When an I atom (bonded to Hf) of intact adsorbed HfI4 on clean m-HfO2(-111) (coverage 0.76 per nm²) is calculated with PBEsol ΔSCF on r2SCAN+rVV10 geometries (remark: not checked against measurements), the core-level I 3d5/2 binding-energy shift (relative to I bonded to Hf in gaseous HfI4) is -2.14 eV.